First-principles data

columbium [Im-3m, cubic], interstitial fluorine atom at the 1/2⟨111⟩ edge dislocation, 1/2⟨111⟩(110) slip system, dislocation line along ⟨112⟩, one defect every 8.0 Å along the dislocation | PBEsol (remark: the same calculation in r2SCAN missed its lab check in other metals) | defect–dislocation interaction energy, with attraction counted as positive: 0.76 eV
In2O3 with an amorphous structure, O atom (bonded to 4 In; 3.13 Å from the defect) at interstitial H (charge -1; as a hydroxyl; nearest metals In at 2.6 Å, In at 2.6 Å, In at 2.8 Å, In at 2.9 Å and In at 3.0 Å) | r²SCAN (remark: not checked against measurements; a learned potential made the glass; it may ionize in a larger cell; metals trap two of the electrons, and in HSE06 such forms are almost never as stable as charge +1; includes a lasting rearrangement of the glass; without the cell's charged background, about 0.2 eV higher per unit of positive charge; with the core hole its sign may differ) | initial-state contribution to the O 1s binding energy shift from the average over O atoms in the defect-free film: 0.62 eV | initial-state O 1s core-level shift (CLS) from the same atom's binding energy in the pristine structure: -0.18 eV
4H-carborundum, vacancy-O pair (V_{Si}–O_{C}), 4H polytype, charge -2, on the Si site with 4 C at 1.88 to 1.89 Å and the C site with 4 Si at 1.88 to 1.90 Å, atom: Si with 1 O at 1.83 Å and 3 C at 1.85 to 1.87 Å, 1.8 Å from the defect | HSE06 ΔSCF on r2SCAN geometries (remark: such values missed their lab check; the frozen core may make Si's shifts 10 to 20% too large) | ΔEB(Si 2p) relative to the same site in the perfect lattice: 0.54 eV | Si 2p core-level binding energy shift relative to the average over Si sites in the perfect crystal: 0.52 eV
O-deficient orthorhombic Pca2_1 HfO2 with uncompensated vacancies on 1.56% of the O sites, (001) film at +2% biaxial strain, Hf32O63 cell, uniform polarization reversal with the polar and spacer layers swapping roles | r2SCAN+rVV10 (remark: not checked against measurements; the path passes a structure below both polar states) | polarisation switching barrier: 31.0 meV per formula unit
elemental silicon, Si-As pair (Si_{i}–As_{Si}), most stable geometry for each charge state | HSE06 (remark: the pair may not be bound) | (1+/3+) transition level above the valence band: 0.13 eV | pressure coefficient of the (+3/+1) transition level relative to the valence band maximum: 4 meV/GPa | d(EC − ET)/dp, +3/+1 level: -21 meV/GPa
BBB adsorbed on Al-terminated γ-TiAl(110) | rev-vdW-DF2 (remark: this method missed its lab check) | formation energy relative to BH3(g) and H2(g): -2.94 eV
porous low-k organosilicate glass (SiCOH) with two methyl groups per three Si atoms (simulated as Si27C18O45H54), reaction Si-CH3 + H2O → Si-OH + CH4 of one molecule with one Si-CH3 bond, one representative site, d(Si–C) = 1.84 Å, attacked Si bound to 3 O + 1 C, leaving C to 3 H + 1 Si, ∠Si–C–X = 111°, 111°, 112° | r2SCAN+rVV10 (remark: this method missed its lab check on reaction energies; the glass is a bond-switching model) | reaction free energy (25 °C, 1 bar of each gas, by-product in the gas phase): -1.15 eV | reaction free energy (400 °C, 1 bar of each gas, by-product in the gas phase): -1.08 eV | reaction free energy (900 °C, 1 bar of each gas, by-product in the gas phase): -0.99 eV
dissociation of adsorbed RuO2 into adsorbed RuO and O on I-precovered Ru(0001) (5.9 I atoms per nm²), 1.02 nm² surface supercell | harmonic transition-state theory on rev-vdW-DF2 (remark: this method missed its lab check on clean surfaces' barriers; the barrier may be too high, as the path starts above the reactants' lowest state; any barrier to entering the layer is left out) | log10 of the reactive sticking coefficient at 300 °C, neglecting site blocking by the layer: 0.0
4-atom molybdenum cluster on the (100) surface of copper, most stable configuration found, no reaction with the surface | r2SCAN+rVV10 (remark: this method missed its lab check) | energy per atom to break the cluster up completely into isolated adatoms on the surface: 1.56 eV | energy to remove one atom from the cluster as an isolated adatom: 2.52 eV | ΔE per atom relative to bulk metal: 1.76 eV | mean adsorption energy per atom relative to free atoms (positive = exothermic): 4.23 eV | splitting energy into 2-atom + 2-atom adsorbed clusters: 1.93 eV
Hf(NMe2)4 adsorbed on hydroxylated wurtzite ZnO(0001), with 5.6 bridging OH per nm², molecular adsorption, coverage 0.92 nm⁻² | r2SCAN+rVV10 (remark: the slab has an unscreened polarization field; a bond of the surface opens) | net charge of the adsorbed species by Bader partitioning: 0.12 e | adsorbate-induced shift of the vacuum level: 1.34 eV
elemental rhodium [Fm-3m, cubic], freestanding 0.64-nm-diameter nanowire oriented along the [100] direction, 9 atoms/cell | PBEsol on rescaled r2SCAN geometries (remark: functionals differ widely on its moments) | largest atomic moment, m_max: 0.00 μB
amorphous Al2O3 surface with 7.2 F atoms per nm², MoF6 adsorbed, supercell area 1.11 nm², p_gas = 10 Pa | transition-state theory on ωB97M-V//r2SCAN+rVV10 (remark: not checked against measurements; a lower, reacted state exists; includes a rearrangement of the surface; one patch of a glass that a learned potential made; the slab has a lower form) | log10 of the equilibrium site occupancy (fraction of sites) by the intact molecule at 250 °C, neglecting reactions: 0.0
wurtzite Al0.75Sc0.25N doped with 16.7% Y on the cation sites, (0001) film, εxx = εyy = +1%, single SQS cell (Al28Sc12Y8N48), single ferroelectric domain | LDA (remark: not checked against measurements) | piezoelectric modulus e33: 3.19 C/m2 | piezoelectric modulus e31: -0.83 C/m2 | piezoelectric modulus e15: -0.25 C/m2 | clamped-film piezoelectric coefficient e31,f: -3.43 C/m2
an adatom of Al on free-standing monolayer phosphorene | r2SCAN+rVV10 (remark: not checked against measurements) | neutral defect formation energy referenced to fcc Al: 1.62 eV
the aqueous cleavage of the Si-O bond of Si(OH)3-OSi(OH)3 (a cluster model of SiO2) by HF2⁻, 3 further explicit waters, etchant at 1 mol/L, an alternative to the lowest path found, associative path | r2SCAN-D4/SMD//B3LYP-D4 (remark: this method missed its lab check) | maximum Gibbs energy rise from the reactants or any minimum to a later transition state at 25 °C: 45.5 kJ/mol
amorphous-phase Al2SiO5, reaction Al-O + HF → Al-F + H-O of one molecule with one Al-O bond, for a single site chosen for its low-energy transition state, bond length 1.72 Å, the Al under attack bound to 4 O and the departing O to 1 Si and 1 Al at 156° to that bond | r2SCAN+rVV10 (remark: this method missed its lab check on reaction energies; a learned potential made the glass; other bonds change too; the search is unsure in glasses with a metal; the molecule splits at another bond first; the attacked bond doesn't fully break) | reaction free energy ΔG (T = 25 °C, p = 1 bar for each gas): -1.01 eV | reaction free energy ΔG (T = 400 °C, p = 1 bar for each gas): -0.39 eV | reaction free energy ΔG (T = 900 °C, p = 1 bar for each gas): 0.40 eV
indium gallium zinc oxide [P2/m, monoclinic], Ga monovacancy (V_{Ga}), Ga and Zn ordered in rows, charge 0, spin 1/2, about C1 symmetry, nucleus: In with 6 O at 2.12 to 2.34 Å, 2.34 Å from the atom with the most spin | HSE06 (remark: the state is in doubt; the isotropic part lacks core polarization) | smallest-magnitude principal value of the ¹¹⁵In hyperfine tensor: -21.6 MHz | intermediate-magnitude principal value of the ¹¹⁵In hyperfine tensor: -47.3 MHz | largest-magnitude principal value of the ¹¹⁵In hyperfine tensor: -48.5 MHz
a-SiO2 slab with 4.1 surface OH per nm², reaction O-[C3H9Si]* + MoO2Cl2 → O-MoOCl2(O[C3H9Si])* at a full inhibitor layer of (dimethylamino)trimethylsilane (bound by SiMe3(NMe2) + H* → SiC3H9* + C2H7N; 2.8 per nm²), 1.45 nm² surface unit cell | rev-vdW-DF2//r2SCAN+rVV10 (remark: not checked against measurements; one patch of a glass that a learned potential made; the slab has a lower form) | energy change of reaction from isolated reactants to adsorbed products: -0.14 eV
surface-bound OH on silicon-terminated Mo5Si3(110) | rev-vdW-DF2 (remark: this method missed its lab check) | formation energy relative to H2O(g) and H2(g): -1.00 eV
Al_6 on clean W-terminated WC(0001), most stable configuration found, no reaction with the surface | PBEsol (remark: the same calculation in r2SCAN+rVV10 missed its lab check; a much lower form may have been missed; a larger cell may hold a lower, longer shape) | energy per atom to break the cluster up completely into isolated adatoms on the surface: 1.10 eV | energy to remove one atom from the cluster as an isolated adatom: 1.66 eV | ΔE per atom relative to bulk metal: -0.73 eV | mean adsorption energy per atom relative to free atoms (positive = exothermic): 4.54 eV | splitting energy into 4-atom + 2-atom adsorbed clusters: 2.06 eV | splitting energy into 3-atom + 3-atom adsorbed clusters: 1.39 eV
intermediate in the aqueous cleavage of the Si-H bond of SiH(SiH3)2-H (a cluster model of silicon) by HF2⁻, 2 further explicit waters, etchant at 1 mol/L, associative path; at this point: adduct | ωB97M-V/SMD//B3LYP-D4 | Wiberg bond index of the Si–H bond to the leaving group: 0.78 | q_IAO(central Si): 0.39 e | IAO partial charge of the leaving hydrogen atom: -0.27 e | Si-F WBO (newly formed bond): 0.24
β-trisilicon tetranitride, Cr substitutional on Si (Cr_{Si}), charge-neutral, N↑ − N↓ = 2 | HSE06 (partly with r2SCAN force constants) + T-matrix (remark: not checked against measurements; leaves out scattering by the defect's spin or reorientation; this method makes the pure crystal's conductivity far too high) | resonant frequency of phonon–defect scattering: 5.3 THz
sp²-bonded amorphous BN with a single Cu interstitial, net charge -1, Fermi energy at midgap, cell average over ground-state sites | HSE06 on r2SCAN geometries (remark: not checked against measurements; the glass is a bond-switching model; the glass settled further in some cells) | solution energy relative to a free Cu atom: -1.49 eV
Si40C44H60 model of a-SiC:H at 42 at% H, one Kr atom, transition state with closest guest–host pair Kr···H at 2.08 Å, in one cell's bottleneck centred 1.64 Å from the nearest atom of the glass without the guest | r2SCAN+rVV10 (remark: the glass is a bond-switching model) | highest harmonic vibrational wavenumber of the guest in the rigid glass: 200 cm-1 | 2nd highest harmonic vibrational wavenumber of the guest in the rigid glass: 120 cm-1